am-InGaZnO$_{4}$, O atom (bonded to 1 In, 1 Ga and 1 Zn at 1.82 to 2.05 Å), defect-free, quenched sample 5 by HSE06 on r2SCAN geometries (remark: such values missed their lab check; a learned potential made the glass) => C_Q(¹⁷O) 4.85 MHz
amorphous In-Ga-Zn oxide (In:Ga:Zn = 2:1:1), O atom (bonded to 2 In and 1 Ga; 2.76 Å from the defect) at interstitial H (charge -1; as H on metal; nearest metals Zn at 1.7 Å, In at 2.0 Å, Ga at 2.7 Å, In at 3.2 Å and In at 3.3 Å) by HSE06 on r2SCAN geometries (remark: such values missed their lab check; a learned potential made the glass; usually not the lowest form at this charge) => C_Q(¹⁷O) 5.03 MHz
amorphous In-Ga-Zn oxide (In:Ga:Zn = 2:1:3), O atom (bonded to 2 In, 1 Ga and 1 Zn; 2.94 Å from the defect) at an O vacancy holding one H (charge -1; as H on metal; the missing O was bonded to 1 In, 1 Ga and 2 Zn; nearest metals In at 1.9 Å, Ga at 1.9 Å, Zn at 2.4 Å, Zn at 2.4 Å and Zn at 3.4 Å) by r²SCAN (remark: such values missed their lab check; a learned potential made the glass; it may ionize in a larger cell; metals trap two of the electrons, and in HSE06 such forms are almost never as stable as charge +1) => C_Q(¹⁷O) 2.57 MHz, η (EFG) 0.31
amorphous indium gallium zinc oxide with an atomic ratio of In:Ga:Zn = 5:1:6, O atom (bonded to 2 In and 1 Zn; to 2 In and 2 Zn without the defect; 2.16 Å from the defect) at an O vacancy (charge +2; the missing O was bonded to 1 In, 1 Ga and 1 Zn; nearest metals Zn at 2.4 Å, Ga at 2.7 Å, In at 2.8 Å, Zn at 3.2 Å and Zn at 3.3 Å) by r²SCAN (remark: such values missed their lab check; a learned potential made the glass) => C_Q(¹⁷O) 4.45 MHz, η (EFG) 0.65
amorphous indium gallium zinc oxide with an atomic ratio of In:Ga:Zn = 2:1:2, O atom (bonded to 2 In, 1 Ga and 1 Zn; 3.57 Å from the defect) at an O vacancy (charge +2; the missing O was bonded to 2 In and 2 Zn; nearest metals Zn at 1.8 Å, In at 2.3 Å, Zn at 2.9 Å, In at 2.9 Å and Zn at 3.2 Å) by r²SCAN (remark: such values missed their lab check; a learned potential made the glass) => C_Q(¹⁷O) -3.79 MHz, η (EFG) 0.69
amorphous indium gallium zinc oxide with an atomic ratio of In:Ga:Zn = 3:1:2, O atom (bonded to 1 In and 3 Zn; 2.83 Å from the defect) at interstitial H (charge -1; as a hydroxyl; nearest metals Zn at 2.3 Å, Zn at 2.5 Å, In at 2.8 Å, In at 2.8 Å and Zn at 2.9 Å) by LAK on r2SCAN geometries (remark: such values missed their lab check; a learned potential made the glass; it may ionize in a larger cell; metals trap two of the electrons, and in HSE06 such forms are almost never as stable as charge +1) => C_Q(¹⁷O) 1.72 MHz
amorphous In-Ga-O with In:Ga = 1:1, O atom (bonded to 1 In and 2 Ga; to 2 In and 2 Ga without the defect; 3.88 Å from the defect) at interstitial H (charge -1; as a hydroxyl; nearest metals Ga at 2.4 Å, Ga at 2.5 Å, Ga at 2.5 Å, Ga at 2.8 Å and In at 2.9 Å) by LAK on r2SCAN geometries (remark: such values missed their lab check; a learned potential made the glass; it may ionize in a larger cell; metals trap two of the electrons, and in HSE06 such forms are almost never as stable as charge +1; includes a lasting rearrangement of the glass) => C_Q(¹⁷O) 4.02 MHz